Relaxed structures from a DFT study of an O vacancy near the interface of orthorhombic HfO2(100) on amorphous SiO2

They can include metastable forms and reference structures, such as a clean host or a free molecule. Learned potentials proposed many of the starting structures, and made any amorphous part.

A periodic cell (Hf50O173Si37), relaxed in r2SCAN:
260
Lattice="11.2608 0 0 0.0512 11.2991 0 0 0 25.829" pbc="T T T"
O 11.159 10.209 0.023
O 6.714 1.052 0.1
O 2.86 6.001 0.114
O 4.919 7.642 0.223
O 9.269 1.869 0.265
O 0.344 6.746 0.293
O 7.228 8.833 0.291
O 4.857 4.128 0.414
O 2.443 10.911 0.387
Hf 2.397 1.823 0.947
Hf 9.068 4.084 0.938
Hf 1.086 4.944 0.959
Hf 3.534 9.286 1.099
Hf 11.243 8.553 1.171
Hf 5.876 2.766 1.331
Hf 4.597 5.864 1.268
Hf 6.798 10.688 1.253
Hf 10.417 0.592 1.43
Hf 8.189 7.351 1.398
O 8.748 10.681 1.748
O 4.221 1.57 1.781
O 10.859 3.661 1.837
O 6.537 6.16 1.864
O 1.841 8.394 1.887
O 7.661 3.295 2.4
O 2.009 3.364 2.442
O 5.319 10.028 2.405
O 0.937 1.065 2.453
O 9.887 7.876 2.54
O 3.191 5.537 2.633
O 8.847 5.56 2.573
O 6.46 0.997 2.71
O 4.141 7.854 2.653
O 10.989 10.165 2.668
O 0.705 6.081 2.941
O 5.281 3.956 3.033
O 7.479 8.579 3.012
O 3.01 10.646 3.024
O 9.754 1.597 3.112
Hf 4.59 0.489 3.603
Hf 0.253 2.814 3.612
Hf 7.016 5.069 3.635
Hf 2.405 7.271 3.613
Hf 9.23 9.631 3.708
Hf 7.91 1.784 4.015
Hf 3.412 4.031 4.009
Hf 10.252 6.251 4.015
Hf 5.627 8.53 3.965
Hf 1.249 10.81 3.979
O 3.464 1.93 4.46
O 10.287 4.189 4.524
O 5.785 6.462 4.481
O 1.235 8.719 4.502
O 8.046 11.024 4.521
O 0.49 1.259 5.026
O 7.257 3.53 5.048
O 9.518 8.046 5.045
O 5.029 10.29 5.019
O 2.725 5.774 5.105
O 1.656 3.509 5.227
O 8.419 5.777 5.209
O 6.131 1.27 5.304
O 3.912 8.022 5.252
O 10.659 10.312 5.253
O 4.635 4.215 5.729
O 0.157 6.476 5.731
O 6.9 8.759 5.698
O 2.433 11.013 5.729
O 9.105 1.987 5.766
Hf 2.276 1.765 6.276
Hf 9.049 4.043 6.29
Hf 4.537 6.293 6.275
Hf 0.057 8.57 6.264
Hf 6.803 10.827 6.275
Hf 10.307 0.599 6.611
Hf 8.068 7.367 6.593
Hf 3.617 9.607 6.614
Hf 5.815 2.84 6.662
Hf 1.339 5.082 6.662
O 6.379 6.166 7.119
O 1.893 8.477 7.136
O 4.088 1.702 7.188
O 10.871 3.925 7.184
O 8.623 10.749 7.158
O 0.815 1.103 7.609
O 9.846 7.896 7.633
O 5.374 10.172 7.647
O 7.588 3.396 7.716
O 3.125 5.607 7.686
O 8.733 5.627 7.841
O 10.985 10.142 7.813
O 1.958 3.348 7.942
O 4.245 7.908 7.855
O 6.476 1.124 7.95
O 7.477 8.485 8.345
O 9.717 1.705 8.435
O 5.215 3.899 8.442
O 0.742 6.202 8.361
O 3.044 10.738 8.385
Hf 6.901 5.167 8.916
Hf 2.479 7.361 8.88
Hf 9.166 9.67 8.867
Hf 4.698 0.612 8.955
Hf 0.162 2.837 8.953
Hf 10.15 6.361 9.191
Hf 1.199 10.759 9.159
Hf 7.873 1.886 9.343
Hf 5.657 8.638 9.291
Hf 3.391 3.988 9.36
O 5.647 6.537 9.695
O 1.192 8.698 9.663
O 10.28 4.29 9.874
O 8.181 11.175 9.918
O 3.469 1.911 9.983
O 0.572 1.186 10.143
O 9.543 8.099 10.221
O 5.113 10.401 10.244
O 2.683 5.773 10.261
O 10.633 10.306 10.341
O 7.256 3.675 10.424
O 8.36 5.911 10.4
O 3.84 8.134 10.535
O 6.123 1.428 10.604
O 1.564 3.486 10.661
O 6.943 8.886 10.964
O 4.602 4.254 11.061
O 11.231 6.49 11.052
O 2.233 10.796 11.133
O 9.087 2.164 11.152
Hf 4.401 6.348 11.446
Hf 0.104 8.598 11.43
Hf 2.132 1.539 11.539
Hf 9.005 4.216 11.52
Hf 6.697 10.901 11.645
Hf 9.975 0.398 11.664
Hf 8.178 7.502 11.831
Hf 1.171 5.185 11.912
Hf 5.887 3.029 12.109
O 6.323 6.297 12.161
O 1.788 8.191 12.314
Hf 3.313 9.448 12.309
O 8.442 11.013 12.541
O 0.272 1.442 12.682
O 10.748 3.889 12.682
O 2.947 5.785 12.838
O 9.835 8.144 12.87
O 10.972 10.258 12.897
O 3.469 1.022 12.958
O 8.741 5.771 12.98
O 6.085 1.244 13.114
O 5.146 10.338 13.064
O 7.457 3.759 13.245
O 4.571 7.686 13.178
O 1.87 3.267 13.318
O 7.247 8.212 13.54
Si 0.261 2.78 13.608
O 4.55 3.447 13.59
Si 6.058 7.169 13.573
Si 4.782 0.497 13.766
O 0.758 5.826 13.825
Si 10.277 9.261 13.984
Si 7.796 5.121 14.152
O 2.677 9.857 14.173
Si 2.241 6.132 14.346
Si 3.174 3.53 14.388
O 6.452 5.958 14.626
O 0.261 8.712 14.84
O 9.124 9.659 15.046
O 2.896 4.904 15.19
O 2.486 7.457 15.222
Si 1.83 8.951 15.194
O 4.777 0.66 15.397
O 2.903 2.353 15.469
O 8.704 4.999 15.485
Si 11.139 1.966 15.821
O 0.34 0.411 15.859
O 9.553 1.946 16.21
Si 4.138 1.828 16.36
O 9.399 7.437 16.414
O 5.107 3.137 16.542
Si 9.111 9.032 16.553
Si 9.391 5.853 16.698
O 1.718 9.637 16.686
O 0.668 2.869 16.921
O 10.853 5.215 16.983
Si 0.478 10.614 17.077
O 7.537 3.086 17.342
O 7.676 9.234 17.329
O 10.332 9.801 17.319
Si 8.854 2.245 17.648
Si 6.075 3.573 17.766
O 3.684 1.41 17.867
Si 11.204 3.927 17.916
O 8.656 5.581 18.1
O 6.116 5.151 18.166
O 0.66 0.192 18.431
O 8.458 0.897 18.439
O 9.906 3.134 18.506
Si 7.036 8.969 18.82
Si 7.357 5.851 18.989
O 5.603 2.715 19.054
O 0.846 4.346 19.171
O 7.337 7.439 19.205
O 5.43 9.058 19.155
Si 4.267 1.847 19.336
O 1.355 6.903 19.616
O 7.746 10.05 19.793
Si 8.516 0.138 19.867
O 0.703 9.408 19.854
Si 0.359 10.968 19.927
O 4.683 0.51 20.112
Si 1.235 5.431 20.283
O 10.074 11.131 20.282
O 3.332 2.672 20.392
O 7.498 5.159 20.436
Si 1.567 8.241 20.505
O 3.117 8.702 20.495
Si 4.725 8.78 20.609
O 2.678 5.113 20.91
O 7.942 1.093 21.024
O 1.113 0.45 21.074
O 5.125 4.375 21.194
O 5.267 7.428 21.323
Si 3.613 3.922 21.424
O 0.208 5.508 21.547
Si 4.73 0.176 21.7
Si 6.617 4.668 21.697
O 5.145 9.913 21.696
O 0.929 7.976 21.981
Si 7.282 1.724 22.331
O 7.279 3.325 22.272
O 3.325 0.413 22.405
Si 1.748 0.658 22.534
O 5.797 1.106 22.475
Si 0.418 6.615 22.731
O 6.51 5.784 22.868
Si 5.481 7.035 22.884
O 3.414 3.692 23.024
O 1.445 2.138 23.121
O 4.08 6.723 23.609
O 10.333 6.694 23.622
O 1.245 10.888 23.634
O 8.119 1.393 23.692
O 6.181 8.235 23.741
O 1.609 6.263 23.752
Si 2.548 2.852 24.117
Si 2.801 6.966 24.611
O 3.343 1.741 24.959
O 2.63 8.485 25.142
Si 7.911 1.893 25.2
Si 10.141 6.399 25.225
Si 5.858 8.678 25.241
Si 1.145 11.054 25.224
O 1.88 3.566 25.476
O 10.637 4.755 25.499
O 7.418 3.391 25.579
O 5.184 10.101 25.624
O 0.587 1.222 25.75
O 8.594 5.856 25.794
O 9.637 7.947 25.814

A periodic cell (Hf50O173Si37, charge +1, net moment 1 μB), relaxed in r2SCAN:
260
Lattice="11.2608 0 0 0.0512 11.2991 0 0 0 25.829" pbc="T T T"
O 11.155 10.213 0.022
O 6.71 1.057 0.105
O 2.858 6.005 0.106
O 4.92 7.645 0.218
O 9.267 1.875 0.272
O 0.345 6.749 0.284
O 7.229 8.837 0.291
O 4.853 4.13 0.416
O 2.441 10.913 0.382
Hf 2.396 1.826 0.943
Hf 9.066 4.087 0.937
Hf 1.084 4.949 0.952
Hf 3.533 9.286 1.083
Hf 11.239 8.555 1.165
Hf 5.874 2.769 1.331
Hf 4.593 5.868 1.262
Hf 6.795 10.69 1.251
Hf 10.416 0.595 1.429
Hf 8.187 7.353 1.392
O 4.217 1.574 1.782
O 10.858 3.669 1.84
O 8.745 10.687 1.751
O 6.533 6.163 1.863
O 1.84 8.398 1.88
O 7.658 3.3 2.402
O 2.007 3.367 2.446
O 5.312 10.034 2.4
O 0.934 1.071 2.455
O 9.883 7.881 2.536
O 3.188 5.542 2.631
O 8.844 5.564 2.574
O 4.139 7.859 2.647
O 6.457 1.001 2.714
O 10.988 10.168 2.667
O 0.702 6.09 2.939
O 5.277 3.957 3.038
O 7.475 8.586 3.01
O 3.004 10.652 3.029
O 9.753 1.602 3.116
Hf 4.583 0.495 3.598
Hf 0.25 2.819 3.609
Hf 7.011 5.074 3.63
Hf 2.401 7.277 3.604
Hf 9.225 9.637 3.699
Hf 7.907 1.789 4.011
Hf 3.408 4.035 4.005
Hf 10.249 6.257 4.009
Hf 5.622 8.536 3.956
Hf 1.244 10.816 3.975
O 3.461 1.935 4.468
O 10.287 4.195 4.529
O 5.78 6.469 4.481
O 1.232 8.724 4.502
O 8.046 11.03 4.525
O 0.487 1.267 5.034
O 7.256 3.535 5.05
O 9.517 8.052 5.042
O 5.026 10.296 5.016
O 2.721 5.781 5.106
O 1.655 3.514 5.239
O 8.414 5.785 5.207
O 3.907 8.03 5.248
O 6.129 1.276 5.309
O 10.653 10.32 5.254
O 4.634 4.223 5.732
O 0.15 6.481 5.736
O 6.898 8.767 5.697
O 2.425 11.021 5.736
O 9.103 1.995 5.771
Hf 2.272 1.768 6.276
Hf 9.049 4.05 6.282
Hf 4.532 6.3 6.264
Hf 0.055 8.577 6.254
Hf 6.804 10.831 6.266
Hf 10.307 0.607 6.606
Hf 8.067 7.375 6.581
Hf 3.614 9.614 6.603
Hf 5.814 2.847 6.652
Hf 1.333 5.09 6.661
O 6.375 6.18 7.118
O 1.89 8.482 7.134
O 4.084 1.718 7.197
O 10.867 3.932 7.196
O 8.62 10.766 7.168
O 0.809 1.117 7.629
O 9.841 7.911 7.633
O 5.366 10.185 7.643
O 7.583 3.406 7.716
O 3.123 5.614 7.692
O 8.73 5.637 7.835
O 10.986 10.15 7.812
O 4.242 7.919 7.854
O 6.478 1.129 7.957
O 1.948 3.359 7.97
O 7.475 8.501 8.344
O 9.714 1.716 8.448
O 5.21 3.911 8.444
O 0.74 6.216 8.365
O 3.036 10.749 8.387
Hf 4.696 0.613 8.938
Hf 6.896 5.181 8.897
Hf 2.474 7.38 8.868
Hf 9.168 9.681 8.858
Hf 0.146 2.848 8.961
Hf 10.143 6.378 9.178
Hf 1.189 10.777 9.158
Hf 7.867 1.898 9.338
Hf 3.394 4.009 9.348
Hf 5.656 8.646 9.279
O 5.641 6.544 9.693
O 1.195 8.719 9.664
O 10.272 4.308 9.882
O 3.471 1.917 9.996
O 8.208 11.196 9.954
O 0.568 1.203 10.186
O 9.538 8.115 10.225
O 5.117 10.409 10.235
O 2.681 5.791 10.266
O 10.632 10.319 10.338
O 7.244 3.685 10.417
O 8.346 5.932 10.39
O 3.839 8.144 10.539
O 6.12 1.434 10.607
O 1.562 3.503 10.713
O 11.226 6.516 11.038
O 6.936 8.895 10.966
O 4.596 4.261 11.067
O 2.244 10.8 11.14
O 9.084 2.185 11.167
Hf 4.418 6.359 11.439
Hf 0.098 8.615 11.421
Hf 2.169 1.529 11.517
Hf 8.967 4.245 11.498
Hf 6.677 10.904 11.643
Hf 9.914 0.389 11.659
Hf 8.178 7.521 11.831
Hf 1.207 5.254 11.874
Hf 5.876 3.027 12.099
O 6.33 6.316 12.164
O 1.777 8.175 12.315
Hf 3.31 9.428 12.309
O 8.416 11 12.567
O 10.729 3.95 12.671
O 0.219 1.438 12.776
O 2.979 5.784 12.849
O 9.843 8.143 12.876
O 10.963 10.268 12.892
O 3.457 1.043 12.98
O 8.733 5.78 12.977
O 6.074 1.247 13.117
O 5.127 10.345 13.055
O 7.441 3.768 13.231
O 4.573 7.703 13.175
O 1.871 3.279 13.36
Si 0.286 2.858 13.488
O 7.25 8.23 13.547
O 4.55 3.446 13.602
Si 6.06 7.189 13.576
Si 4.774 0.498 13.771
O 0.78 5.819 13.814
Si 10.285 9.262 13.984
Si 7.778 5.126 14.139
O 2.679 9.851 14.18
Si 2.262 6.122 14.345
Si 3.196 3.527 14.425
O 6.447 5.972 14.627
O 0.271 8.723 14.849
O 9.139 9.666 15.055
O 2.897 4.9 15.213
O 2.502 7.443 15.221
Si 1.846 8.93 15.194
O 4.775 0.643 15.404
O 2.902 2.342 15.491
O 8.687 4.969 15.472
O 0.392 0.323 15.865
Si 11.143 1.819 15.992
O 9.559 1.85 16.23
Si 4.144 1.806 16.373
O 9.371 7.414 16.386
O 5.108 3.121 16.54
Si 9.099 9.01 16.547
Si 9.372 5.834 16.676
O 1.748 9.572 16.714
O 0.68 2.866 16.895
O 10.847 5.198 16.936
Si 0.499 10.513 17.117
O 7.541 3.06 17.317
O 7.675 9.231 17.328
O 10.339 9.741 17.331
Si 8.834 2.216 17.671
Si 6.079 3.557 17.761
O 3.689 1.394 17.879
Si 11.196 3.95 17.904
O 8.674 5.55 18.095
O 6.135 5.131 18.154
O 0.637 0.181 18.417
O 8.458 0.876 18.464
O 9.925 3.106 18.473
Si 7.037 8.951 18.82
O 5.623 2.693 19.047
Si 7.371 5.832 18.986
O 0.844 4.351 19.148
O 7.353 7.419 19.182
O 5.436 9.04 19.159
Si 4.284 1.831 19.346
O 1.36 6.897 19.603
O 0.741 9.411 19.822
O 7.753 10.021 19.8
Si 8.517 0.106 19.895
Si 0.366 10.961 19.935
O 4.702 0.495 20.119
Si 1.243 5.43 20.277
O 10.081 11.101 20.287
O 3.346 2.662 20.39
O 7.51 5.141 20.432
Si 1.576 8.233 20.498
O 3.128 8.68 20.503
Si 4.735 8.763 20.617
O 2.685 5.098 20.888
O 7.95 1.067 21.042
O 1.118 0.456 21.067
O 5.135 4.368 21.184
O 5.287 7.412 21.323
Si 3.623 3.917 21.422
O 0.214 5.502 21.536
Si 4.736 0.16 21.709
Si 6.626 4.656 21.697
O 5.15 9.898 21.702
O 0.909 7.978 21.959
Si 7.284 1.709 22.344
O 7.284 3.309 22.263
O 3.325 0.403 22.401
Si 1.752 0.659 22.534
O 5.8 1.092 22.485
Si 0.414 6.615 22.722
O 6.521 5.769 22.868
Si 5.494 7.023 22.887
O 3.42 3.695 23.021
O 1.452 2.142 23.113
O 4.089 6.717 23.606
O 10.331 6.688 23.614
O 1.238 10.893 23.63
O 8.123 1.387 23.703
O 1.614 6.274 23.734
O 6.194 8.224 23.742
Si 2.552 2.857 24.114
Si 2.805 6.968 24.601
O 3.344 1.744 24.956
O 2.635 8.487 25.131
Si 7.91 1.896 25.207
Si 10.139 6.399 25.219
Si 5.863 8.679 25.236
Si 1.141 11.058 25.221
O 1.88 3.57 25.472
O 10.636 4.756 25.498
O 7.415 3.394 25.58
O 5.187 10.102 25.615
O 0.585 1.226 25.749
O 8.592 5.857 25.792
O 9.636 7.947 25.808

A periodic cell (Hf50O173Si37, charge +2), relaxed in r2SCAN:
260
Lattice="11.2608 0 0 0.0512 11.2991 0 0 0 25.829" pbc="T T T"
O 6.706 1.114 0.099
O 2.864 6.046 0.071
O 0.367 6.789 0.243
O 4.939 7.678 0.188
O 9.277 1.932 0.263
O 7.25 8.854 0.265
O 2.455 10.945 0.316
O 4.84 4.153 0.403
Hf 2.41 1.854 0.893
Hf 9.09 4.131 0.906
Hf 1.097 4.99 0.908
Hf 3.559 9.324 1.034
Hf 11.269 8.588 1.132
Hf 4.606 5.906 1.224
Hf 6.818 10.717 1.191
Hf 5.881 2.809 1.317
Hf 10.434 0.621 1.371
Hf 8.213 7.379 1.369
O 4.228 1.597 1.737
O 8.765 10.71 1.705
O 10.893 3.7 1.79
O 6.55 6.177 1.832
O 1.872 8.434 1.848
O 5.35 10.05 2.347
O 0.963 1.085 2.381
O 7.685 3.332 2.378
O 2.033 3.386 2.451
O 8.879 5.594 2.536
O 9.92 7.905 2.511
O 3.236 5.556 2.621
O 4.165 7.879 2.61
O 11.009 10.194 2.62
O 6.475 1.025 2.676
O 0.745 6.123 2.895
O 5.305 3.958 3.041
O 7.51 8.591 2.99
O 3.044 10.675 2.959
O 9.787 1.633 3.057
Hf 4.619 0.512 3.536
Hf 0.276 2.838 3.555
Hf 7.039 5.103 3.592
Hf 2.437 7.284 3.568
Hf 9.251 9.653 3.657
Hf 5.651 8.552 3.907
Hf 1.281 10.815 3.89
Hf 7.937 1.82 3.952
Hf 3.439 4.056 4.002
Hf 10.295 6.293 3.974
O 3.521 1.946 4.446
O 10.344 4.237 4.466
O 5.806 6.488 4.456
O 1.284 8.733 4.469
O 8.076 11.06 4.465
O 0.546 1.259 4.934
O 7.285 3.566 5.018
O 9.559 8.075 5.017
O 5.057 10.32 4.963
O 2.753 5.802 5.11
O 8.445 5.819 5.149
O 3.953 8.055 5.223
O 10.708 10.305 5.185
O 6.157 1.306 5.288
O 1.727 3.506 5.301
O 9.165 2.045 5.652
O 4.683 4.262 5.73
O 0.192 6.492 5.722
O 6.913 8.786 5.652
O 2.476 11.023 5.676
Hf 2.333 1.72 6.206
Hf 9.092 4.095 6.199
Hf 4.587 6.327 6.236
Hf 0.124 8.592 6.225
Hf 6.826 10.84 6.208
Hf 10.348 0.618 6.456
Hf 8.122 7.423 6.538
Hf 5.882 2.886 6.609
Hf 3.665 9.625 6.563
Hf 1.372 5.099 6.7
O 8.654 10.763 7.044
O 10.898 3.938 7.108
O 6.434 6.212 7.106
O 1.961 8.523 7.115
O 4.059 1.893 7.266
O 0.819 1.207 7.527
O 9.891 7.991 7.599
O 5.382 10.236 7.61
O 7.665 3.436 7.67
O 3.214 5.635 7.717
O 8.812 5.704 7.769
O 4.282 7.953 7.836
O 11.053 10.233 7.772
O 6.452 1.183 7.914
O 9.68 1.621 8.192
O 1.856 3.551 8.285
O 0.809 6.334 8.317
O 7.526 8.546 8.282
O 3.062 10.886 8.359
O 5.354 3.955 8.458
Hf 9.228 9.789 8.783
Hf 4.699 0.678 8.941
Hf 11.215 2.794 8.867
Hf 7.035 5.236 8.862
Hf 2.506 7.439 8.873
Hf 10.22 6.518 9.129
Hf 1.224 10.932 9.136
Hf 7.918 1.865 9.232
Hf 5.71 8.66 9.22
Hf 3.554 4.082 9.279
O 1.199 8.824 9.582
O 10.424 4.479 9.716
O 5.708 6.556 9.672
O 8.119 11.159 9.79
O 0.983 1.499 10.087
O 3.616 2.069 10.168
O 9.601 8.324 10.222
O 5.142 10.432 10.198
O 8.472 5.984 10.335
O 7.474 3.652 10.391
O 2.708 5.751 10.354
O 10.653 10.646 10.361
O 3.87 8.157 10.518
O 6.27 1.41 10.641
O 9.579 2.218 10.583
O 7.034 8.852 10.876
O 11.232 6.754 10.956
O 4.702 4.371 11.114
O 2.081 10.669 11.17
Hf 0.165 8.884 11.348
Hf 9.278 4.194 11.394
Hf 4.54 6.446 11.457
Hf 6.8 10.76 11.509
Hf 2.3 1.42 11.707
Hf 8.373 7.506 11.796
Hf 10.001 0.643 11.859
Hf 5.971 3.072 11.873
O 0.168 4.172 12.105
Hf 1.337 5.901 12.062
O 6.459 6.475 12.135
O 1.8 8.1 12.26
O 8.283 0.138 12.54
Hf 3.358 9.482 12.463
O 0.435 1.559 12.651
O 8.824 5.68 12.913
O 10.052 8.122 12.877
O 2.599 2.981 13.023
O 10.959 10.337 12.987
O 3.263 0.293 13.098
O 9.567 2.833 13.068
O 3.252 5.871 13.058
O 4.743 7.922 13.103
O 5.458 10.507 13.067
O 5.299 1.851 13.239
Si 11.152 2.999 13.236
O 7.064 3.929 13.273
O 7.45 8.408 13.416
Si 6.228 7.399 13.516
Si 4.727 0.483 13.831
O 0.967 5.954 13.992
Si 10.45 9.196 14.046
Si 7.752 5.155 14.075
O 2.87 9.503 14.379
Si 2.487 5.935 14.54
Si 2.247 3.174 14.602
O 6.591 6.233 14.607
O 0.598 3.174 14.667
O 0.438 8.652 14.935
O 9.281 9.551 15.108
O 2.827 4.536 15.26
O 8.621 4.857 15.408
Si 2.01 8.643 15.398
O 4.786 0.506 15.463
O 2.755 1.986 15.548
O 2.7 7.18 15.535
O 0.495 0.037 15.99
O 9.402 7.23 16.298
Si 4.101 1.683 16.378
O 5.046 3.011 16.462
Si 9.12 8.804 16.547
Si 9.362 5.646 16.613
O 9.716 1.435 16.679
Si 0.029 1.256 16.943
O 10.795 4.921 16.885
O 1.851 9.263 16.931
Si 0.521 10.128 17.134
O 7.534 2.898 17.203
O 7.699 9.088 17.302
O 0.741 2.616 17.361
O 10.376 9.409 17.43
Si 6.072 3.448 17.636
Si 8.75 2.083 17.828
O 3.691 1.307 17.913
Si 11.101 3.823 18.035
O 6.149 5.027 17.994
O 8.679 5.458 18.053
O 0.403 0.157 18.309
O 9.79 3.042 18.64
O 8.19 0.854 18.691
Si 7.015 8.825 18.786
Si 7.341 5.706 18.894
O 5.625 2.677 18.984
O 7.247 7.281 19.108
O 5.428 9.024 19.141
O 0.677 4.416 19.242
Si 4.307 1.817 19.346
O 1.338 6.957 19.588
O 0.853 9.523 19.699
O 7.786 9.803 19.815
Si 0.278 10.991 19.949
Si 8.444 11.249 20.006
O 4.787 0.531 20.167
O 7.482 5.022 20.34
Si 1.187 5.499 20.292
O 10.007 11.024 20.291
O 3.333 2.658 20.353
Si 1.588 8.295 20.459
O 3.143 8.69 20.507
Si 4.752 8.761 20.616
O 2.635 5.109 20.85
O 1.019 0.567 21.008
O 5.091 4.391 21.113
O 7.831 0.759 21.248
O 5.306 7.409 21.307
Si 3.587 3.933 21.367
Si 6.597 4.595 21.621
O 0.183 5.623 21.554
Si 4.712 0.152 21.743
O 5.149 9.894 21.712
O 0.845 8.121 21.895
O 7.212 3.212 22.158
O 3.241 0.367 22.303
Si 7.196 1.634 22.414
Si 1.696 0.711 22.483
O 5.697 1.073 22.632
Si 0.399 6.756 22.702
O 6.54 5.713 22.796
Si 5.537 6.987 22.859
O 3.409 3.726 22.974
O 1.435 2.193 23.065
O 4.134 6.704 23.598
O 10.329 6.8 23.605
O 1.178 10.938 23.568
O 8.115 1.419 23.732
O 1.632 6.412 23.667
O 6.255 8.176 23.72
Si 2.547 2.891 24.069
Si 2.842 7.015 24.565
O 3.329 1.76 24.893
O 2.683 8.536 25.089
Si 7.912 1.952 25.218
Si 10.149 6.451 25.193
Si 5.898 8.687 25.192
Si 1.145 11.092 25.166
O 1.895 3.605 25.437
O 10.652 4.805 25.455
O 5.229 10.122 25.547
O 7.418 3.451 25.574
O 0.59 1.26 25.693
O 8.606 5.898 25.755
O 9.651 7.989 25.803
O 11.173 10.24 25.811
